DFT results

InGaZnO$_4$ in the amorphous state, Ga atom (neighbours O at 1.77, 1.87, 1.89 and 1.89 Å; nearest metal Ga at 2.78 Å), sample 8, generated by quenching, no defect introduced by r²SCAN ΔSCF (remark: not checked against measurements; a learned potential made the glass) -> ΔE$_B$(Ga 2p) with respect to the pristine-film Ga average 0.27 eV